First-principles data

Crystal	System	Functional	Bond length H-Nb (at the defect) [Å]
baddeleyite-type HfO2	Nb_{Hf}-H_{i} complex, defect charge -1, C1 point symmetry	PBEsol at r²SCAN's lattice	1.799